Computed values

Mg6B2N in P-6m2, (0001) surface / DFT-PBEsol / surface energy per unit area 0.69 J m⁻²
TlAg2Ga3Al4S12 in P21 / DFT-r2SCAN / formation energy per atom -0.94 eV/atom
hexagonal W3NaTe3 in P63/m, No. 176 / r2SCAN+rVV10 / formation energy per atom -0.28 eV/atom
(20-21)-oriented hexagonal ScB3 surface in P6/mmm, No. 191 / DFT-r2SCAN / E_vac − E_F 2.68 eV